## Au$_{2}$S$_{2}$SiTe (space group Fmmm, no. 69)
r2SCAN+rVV10 results
net magnetization: 0.00 Bohr magnetons per atom

## covellite copper(II) sulfide (space group P6$_{3}$/mmc, no. 194), ISPIN = 1
r2SCAN+rVV10 results
density: 4.80 g cm⁻³
cohesive energy per atom: 3.89 eV/atom
density of states at the Fermi level: 0.275 per eV per atom
experiment: CuS (P63/mmc): density = 4.6 g/cm³ (288 to 298 K), cohesive energy = 670.2 kJ/mol (298.15 K, atomisation enthalpy at 298 K)

## Mg$_{16}$O$_{24}$Sr$_{7}$Ti (space group Fmm2, no. 42)
r2SCAN meta-GGA results
modulus of rigidity: 71 GPa
E: 176 GPa

## AsIn$_{4}$Sb$_{3}$ (space group I-42m, no. 121)
r2SCAN+rVV10 results
adsorption energy of H$_{2}$O calculated with this run's functional: -0.79 eV

## Mg$_{3}$S$_{16}$SrZn$_{12}$ (space group I-43m, no. 217)
r2SCAN meta-GGA results
volume per atom: 21.0 Å^3/atom

## B$_{6}$CdO$_{18}$SnSr$_{6}$ (space group R-3, no. 148)
r2SCAN meta-GGA results
modulus of rigidity: 43 GPa
E: 111 GPa

## NbO$_{4}$Ta (space group I4$_{1}$/a, no. 88), neutral vacancy on the Ta sublattice
r2SCAN meta-GGA results
vacancy-induced change in total magnetic moment: 1 μB

## Zn3Ni36RhO40 (space group P-1)
r2SCANh results
remark: the magnetic order is undecided
maximum local magnetic moment: 1.66 μB
μ$_{0M}$: 0.11 T

## Mg$_{5}$O$_{6}$Zn (space group C2/m, no. 12)
G0W0 from r2SCAN, before the exciton results
theoretical fundamental gap from G0W0 without electron–hole interaction: 6.78 eV

## CrInMgSe$_{4}$ (space group Imma, no. 74)
r2SCAN meta-GGA results
formation enthalpy: -0.95 eV/atom

## SrGe2 (space group P-3m1)
r2SCAN meta-GGA results
formation enthalpy: -0.57 eV/atom

## Ca$_{2}$Ni$_{6}$P$_{3}$ (space group P-62m, no. 189)
r2SCAN meta-GGA results
volume per atom: 14.0 Å^3/atom

## TiMo2B2 (space group P4/mbm), (111) surface
r2SCAN meta-GGA results
surface energy per unit area: 3.32 J/m2

## O$_{10}$Pb$_{4}$Ti(012) slab (space group P-1, no. 2)
r2SCAN meta-GGA results
surface energy per unit area: 0.93 J/m2

## SiTe$_{3}$ (space group Pnma, no. 62)
r2SCAN meta-GGA results
theoretical min. direct gap: 0.40 eV

## O$_{8}$Pb$_{2}$Ti$_{3}$ (space group C2/m, no. 12)
r2SCAN meta-GGA results
electronic contribution to the dielectric constant from r2SCAN: 5.72

## Fe$_{5}$Pd$_{7}$ (space group C2/m, no. 12)
r2SCAN meta-GGA results
density: 10.13 g cm⁻³
energy relative to competing phases: 35 meV/atom
cohesive energy per atom: 4.44 eV/atom
density of states at the Fermi level: 0.63 per eV per atom

## CdCu$_{4}$S$_{7}$Si$_{2}$ (space group Cc, no. 9)
r2SCAN meta-GGA results
net magnetization: 0.00 Bohr magnetons per atom

## Hg$_{2}$Mg$_{3}$Se$_{5}$ (space group I-4m2, no. 119)
DD-RSH-CAM with spin-orbit coupling results
theoretical minimum direct energy gap less the fundamental gap with the dielectric-dependent range-separated hybrid DD-RSH-CAM: 0.00 eV

## O$_{8}$PbSr$_{6}$(210) slab (space group Fm-3m, no. 225)
r2SCAN meta-GGA results
surface energy per unit area: 0.97 J/m2

## Ni3In (space group Pm-3m)
r2SCAN meta-GGA results
maximum local magnetic moment: 0.36 μB
μ$_{0M}$: 0.21 T
magnitude of the spin polarization at the Fermi level: 65 %
E(lowest non-FM order) − E(FM): 25 meV per magnetic atom

## BaGa$_{3}$Sn (space group I4mm, no. 107)
r2SCAN+rVV10 results
surface energy γ of the lowest-energy face in its most stable termination: 0.47 J/m2
WF of the most easily formed facet in its most stable termination: 3.72 eV

## spinel Y2CdS4 (space group Fd-3m)
HSE06 hybrid DFT results
net magnetization: 0.00 Bohr magnetons per atom

## AgHgS (space group C2/m, no. 12), neutral vacancy on the Ag sublattice
r2SCAN meta-GGA results
vacancy-induced change in total magnetic moment: 0.00 μB